Crystal  Symmetry  Theory  Remark  Result
Ag₂RuBr₄F₂  C2/m  r2SCAN+rVV10  -  nearest neighbours (Ru–F) 1.88 Å; nearest neighbours (Ru–Br) 2.49 Å; nearest neighbours (Ag–Br) 2.81 Å
Gd₂VZnAs₂O₂  P-4m2  r2SCAN  -  interband ε2 (0.5 eV) 12; interband ε2 (0.75 eV) 8.4; interband ε2 (1 eV) 6.9; interband ε2 (1.25 eV) 5.2; interband ε2 (1.5 eV) 2.1; interband ε2 (2 eV) 2.5
Zr₄CuGa  P4/mcc  r2SCAN  -  field gradient Vzz (Zr) 6.21 ×10²¹ V/m²; field gradient's asymmetry (Zr) 0.62; quadrupole coupling size (Zr) 26.4 MHz; highest NQR line (Zr) 7.45 MHz; field gradient Vzz (Cu) 1.53 ×10²¹ V/m²; field gradient's asymmetry (Cu) 0.00
Y₆Zn₅Ga  Cmmm  r2SCAN  -  shear modulus 40.3 GPa; Young's modulus 101 GPa; Poisson ratio 0.25; density 5.68 g/cm³; hydrostatic bulk modulus 66.8 GPa; universal anisotropy index 0.51
Ce₂Zn₃Ge₆  Cmcm  r2SCAN  -  electrons per atom (filled shells, Ce 5d) 2.4; band centre from the Fermi level (filled shells, Ce 5d) -3.14 eV; electrons per atom (filled shells, Ce 4f) 1.2; band centre from the Fermi level (filled shells, Ce 4f) -0.39 eV; electrons per atom (filled shells, Zn 3d) 9.9; band centre from the Fermi level (filled shells, Zn 3d) -7.92 eV
Fe₂Pd₈In  C2/m  r2SCAN  -  elastic constant (C11) 253 GPa; elastic constant (C12) 147 GPa; elastic constant (C13) 113 GPa; elastic constant (C22) 209 GPa; elastic constant (C23) 144 GPa; elastic constant (C33) 249 GPa
CuCo₅S₈  F-43m  r2SCAN  metallic, and in good metals electrons carry most of the heat  bulk over shear modulus 2.05; longitudinal sound speed 6.27 km/s; transverse sound speed 3.41 km/s; mean sound speed 3.80 km/s; Debye temperature 459 K; minimum lattice thermal conductivity 1.2 W/(m K)
CoTi₃S₆  P-31c  r2SCAN  -  bulk modulus 71 GPa
RbPt₂S₃  P-3m1  r2SCAN+rVV10  -  electron density of states mass 3.7 m_e; effective density of conduction states at 300 K 1.8e+20 per cm³; distance to the next conduction band 0.49 eV; hole mass 2.0 m_e; hole density of states mass 7.9 m_e; effective density of valence states at 300 K 5.5e+20 per cm³
vanadium antimonate  I4₁md  r2SCAN  -  elastic constant (C11) 464 GPa; elastic constant (C12) 16.4 GPa; elastic constant (C13) 144 GPa; elastic constant (C33) 442 GPa; elastic constant (C44) 108 GPa; elastic constant (C66) 48.6 GPa
Sc₄Ru₂GaSn  R-3m  r2SCAN  -  plasma frequency 3.88 eV; rms Fermi velocity 4.80 ×10⁵ m/s; resistivity times mean free path 16.7 ×10⁻¹⁶ Ω m²; lowest plasma frequency 3.86 eV; highest plasma frequency 3.93 eV; resistivity times mean free path along best axis 16.6 ×10⁻¹⁶ Ω m²
β-tungsten monoboride  -  r2SCAN  -  mean Bader basin volume (W) 12.8 Å³; mean Bader basin volume (B) 7.9 Å³